1. Ti$_3$Ta$_3$Ge$_4$ in C2, No. 5, neutral Ge on the Ta site ($\mathrm{Ge_{Ta}}$) (6-fold site), 30-atom cell: DFT-r2SCAN mean radial shift ⟨Δr⟩ of the defect's first neighbours (negative if inward) 0.049 Å, largest atomic shift in the host crystal 0.147 Å
2. MgNi$_2$IrO$_6$ in R3, No. 146, neutral Ni on the Ir site ($\mathrm{Ni_{Ir}}$), 40-atom cell: DFT-r2SCAN (remark: doubtful) mean radial shift ⟨Δr⟩ of the defect's first neighbours (negative if inward) -0.050 Å, largest atomic shift in the host crystal 0.083 Å
3. HfCrFeAl in F-43m, neutral Hf vacancy, 32-atom cell: DFT-r2SCAN (remark: doubtful) mean radial shift ⟨Δr⟩ of the defect's first neighbours (negative if inward) -0.411 Å, largest atomic shift in the host crystal 1.141 Å
4. Mo4NiCuAl10 in Pmmm, neutral Mo vacancy (site 2 of 3), 32-atom cell: DFT-r2SCAN mean radial shift ⟨Δr⟩ of the defect's first neighbours (negative if inward) -0.061 Å, largest atomic shift in the host crystal 0.157 Å
5. Pd$_3$CuZn$_2$ in P4/mmm, No. 123, neutral Pd-site vacancy ($\mathrm{V_{Pd}}$) (next to 4 Cu, 6 Pd and 4 Zn), 24-atom cell: DFT-r2SCAN mean radial shift ⟨Δr⟩ of the defect's first neighbours (negative if inward) -0.060 Å, largest atomic shift in the host crystal 0.132 Å
6. Ca$_2$Pt$_4$Zn$_3$Ga in P$\bar{4}$m2, No. 115, neutral Pt-site vacancy ($\mathrm{V_{Pt}}$) (site 1 of 3), 30-atom cell: DFT-r2SCAN mean radial shift ⟨Δr⟩ of the defect's first neighbours (negative if inward) -0.202 Å, largest atomic shift in the host crystal 0.209 Å
7. InAl5As6 in R3, neutral In-on-Al antisite (site 3 of 3), 24-atom cell: DFT-r2SCAN mean radial shift ⟨Δr⟩ of the defect's first neighbours (negative if inward) 0.140 Å, largest atomic shift in the host crystal 0.142 Å
8. Y$_2$Ir$_4$CuP$_3$ in P$\bar{4}$m2, No. 115, neutral Cu-site vacancy ($\mathrm{V_{Cu}}$), 40-atom cell: DFT-r2SCAN mean radial shift ⟨Δr⟩ of the defect's first neighbours (negative if inward) -0.144 Å, largest atomic shift in the host crystal 0.145 Å
9. Ca$_2$Pd$_4$ZnSb$_3$ in P$\bar{4}$m2, No. 115, neutral Sb-site vacancy ($\mathrm{V_{Sb}}$) (4-fold site), 30-atom cell: DFT-r2SCAN mean radial shift ⟨Δr⟩ of the defect's first neighbours (negative if inward) -0.744 Å, largest atomic shift in the host crystal 0.747 Å
10. SrAgAl$_6$ in P4/mmm, No. 123, neutral Ag-site vacancy ($\mathrm{V_{Ag}}$), 32-atom cell: DFT-r2SCAN mean radial shift ⟨Δr⟩ of the defect's first neighbours (negative if inward) -0.164 Å, largest atomic shift in the host crystal 0.164 Å
11. GaAl$_2$As$_2$Sb in Imm2, No. 44, neutral Al on the Sb site ($\mathrm{Al_{Sb}}$), 30-atom cell: DFT-r2SCAN mean radial shift ⟨Δr⟩ of the defect's first neighbours (negative if inward) -0.089 Å, largest atomic shift in the host crystal 0.257 Å
12. Pb$_5$Sn$_3$S$_8$ in Pmm2, No. 25, neutral S-site vacancy ($\mathrm{V_{S}}$) (site 2 of 6), 32-atom cell: DFT-r2SCAN mean radial shift ⟨Δr⟩ of the defect's first neighbours (negative if inward) -0.122 Å